With r2SCAN meta-GGA, we obtain for neutral antisite Al on the Zr sublattice (Al_Zr) in Zr2FeAl3 in R-3m (24 atoms/cell) an average outward movement of the atoms coordinating the defect site of -0.008 angstrom and a maximum change in position of a host atom of 0.120 angstrom.

With HSE06 hybrid DFT, we obtain for Hf2MoRu in P4/mmm a computed band gap of 0.0 eV.

With HSE06 hybrid DFT, we obtain for Sn on the In site (Sn_In) in Cu2InBi2Se2O4 in I4/mmm (1/4 substitution) a near-Fermi-level density of states (DOS, window half-width ≈ 0.4 eV) of 0.175 states/eV per atom.

Calculations on the (0 0 1) face of Sc3Se in Cmcm (slab thickness = 12.7 Å) with DFT (PBEsol) yield a computed band gap of 0.0 eV.

With rev-vdW-DF2, we obtain for neutral B in an interstitial position (B_i) in Pd2Au in I4/mmm (27 atoms/cell) a near-Fermi-level density of states (DOS, window half-width ≈ 0.4 eV) of 1.014 states/eV per atom.

With HSE06 hybrid DFT, we obtain for the (11-20) face of ScInSe2 in R-3m (slab thickness = 3.9 Å) an ionization energy of 5.9 eV.

With EV93, we obtain for Zr2N in P-3m1 a near-Fermi-level density of states (DOS, window half-width ≈ 0.4 eV) of 0.774 states/eV per atom.

Calculations on Te substituting for I in a sheet of InPbClI2 (8.33% Te) with HSE06 hybrid DFT yield a computed largest spacing between adjacent energy levels near the Fermi level of 1.426 eV and a computed HOMO-LUMO gap of 0.000 eV.